- C14H14Br2N6O (P-1): r2SCAN+rVV10 m<sub>e</sub>* (DOS) 7.5 m_e, effective density of states in the conduction band at 300 K 5.2e+20 cm⁻³, energy separation to the next conduction band 0.02 eV, hole effective mass m<sub>p</sub>* 12 m_e, hole density-of-states effective mass 9.0 m_e, effective DOS N<sub>v</sub> (T = 300 K) 6.8e+20 cm⁻³
- C<sub>9</sub>H<sub>15</sub>N<sub>5</sub>O<sub>3</sub> (P-1): r2SCAN+rVV10 m<sub>e</sub>* (DOS) 5.0 m_e, effective density of states in the conduction band at 300 K 2.8e+20 cm⁻³, energy separation to the next conduction band 0.12 eV, hole effective mass m<sub>p</sub>* 8.1 m_e, hole density-of-states effective mass 12 m_e, effective DOS N<sub>v</sub> (T = 300 K) 9.9e+20 cm⁻³
- kröhnkite-type Na<sub>2</sub>Mn(SO<sub>4</sub>)<sub>2</sub>·2H<sub>2</sub>O: r2SCAN+U m<sub>e</sub>* (DOS) 0.53 m_e, effective density of states in the conduction band at 300 K 9.7e+18 cm⁻³, energy offset of the next same-spin conduction band 0.35 eV, hole effective mass m<sub>p</sub>* 28 m_e, hole density-of-states effective mass 11 m_e, effective DOS N<sub>v</sub> (T = 300 K) 9.3e+20 cm⁻³
- F<sub>6</sub>HfKTl (P-31c): r²SCAN m<sub>e</sub>* (DOS) 1.0 m_e, effective density of states in the conduction band at 300 K 2.6e+19 cm⁻³, energy separation to the next conduction band 1.32 eV, hole effective mass m<sub>p</sub>* 1.8 m_e, hole density-of-states effective mass 1.7 m_e, effective DOS N<sub>v</sub> (T = 300 K) 5.3e+19 cm⁻³
- AcBiO4 (I41/a): r²SCAN m<sub>e</sub>* (DOS) 0.40 m_e, effective density of states in the conduction band at 300 K 6.3e+18 cm⁻³, energy separation to the next conduction band 1.32 eV, hole effective mass m<sub>p</sub>* 7.0 m_e, hole density-of-states effective mass 15 m_e, effective DOS N<sub>v</sub> (T = 300 K) 1.4e+21 cm⁻³
- AsCrTe (Pca2<sub>1</sub>): r²SCAN m<sub>e</sub>* (DOS) 1.4 m_e, effective density of states in the conduction band at 300 K 4.2e+19 cm⁻³, energy offset of the next same-spin conduction band 0.00 eV, energy of the opposite-spin conduction band minimum above the CBM 0.54 eV, hole effective mass m<sub>p</sub>* 0.36 m_e, hole density-of-states effective mass 0.71 m_e
- Rb<sub>2</sub>KCeCl<sub>6</sub> (P2<sub>1</sub>/c): r2SCAN+U m<sub>e</sub>* (DOS) 34 m_e, effective density of states in the conduction band at 300 K 4.9e+21 cm⁻³, energy offset of the next same-spin conduction band 0.00 eV, energy of the opposite-spin conduction band minimum above the CBM 0.83 eV, hole density-of-states effective mass 23 m_e, effective DOS N<sub>v</sub> (T = 300 K) 2.8e+21 cm⁻³
- H<sub>4</sub>KNaPd (I-4m2): r²SCAN m<sub>e</sub>* (DOS) 0.66 m_e, effective density of states in the conduction band at 300 K 1.3e+19 cm⁻³, energy separation to the next conduction band 1.84 eV, hole effective mass m<sub>p</sub>* 4.3 m_e, hole density-of-states effective mass 8.2 m_e, effective DOS N<sub>v</sub> (T = 300 K) 5.9e+20 cm⁻³
- Br<sub>2</sub>La<sub>2</sub>Si (P-3m1): r2SCAN+rVV10 m<sub>e</sub>* (DOS) 1.1 m_e, effective density of states in the conduction band at 300 K 3.1e+19 cm⁻³, energy separation to the next conduction band 1.81 eV, hole effective mass m<sub>p</sub>* 1.7 m_e, hole density-of-states effective mass 5.7 m_e, effective DOS N<sub>v</sub> (T = 300 K) 3.4e+20 cm⁻³
- Bi<sub>2</sub>ILuO<sub>4</sub> (P4/mmm): r²SCAN m<sub>e</sub>* (DOS) 0.25 m_e, effective density of states in the conduction band at 300 K 3.2e+18 cm⁻³, energy separation to the next conduction band 1.74 eV, hole effective mass m<sub>p</sub>* 0.73 m_e, hole density-of-states effective mass 3.3 m_e, effective DOS N<sub>v</sub> (T = 300 K) 1.5e+20 cm⁻³
- NaWCl6 (C2/c): r2SCAN+U+rVV10 m<sub>e</sub>* (DOS) 3.0 m_e, effective density of states in the conduction band at 300 K 1.3e+20 cm⁻³, energy offset of the next same-spin conduction band 0.14 eV, hole effective mass m<sub>p</sub>* 6.9 m_e, hole density-of-states effective mass 5.9 m_e, effective DOS N<sub>v</sub> (T = 300 K) 3.6e+20 cm⁻³
- C<sub>10</sub>H<sub>12</sub>N<sub>2</sub>O<sub>3</sub>S (P-1): r2SCAN+rVV10 m<sub>e</sub>* (DOS) 7.5 m_e, effective density of states in the conduction band at 300 K 5.2e+20 cm⁻³, energy separation to the next conduction band 0.09 eV, hole effective mass m<sub>p</sub>* 14 m_e, hole density-of-states effective mass 12 m_e, effective DOS N<sub>v</sub> (T = 300 K) 1.1e+21 cm⁻³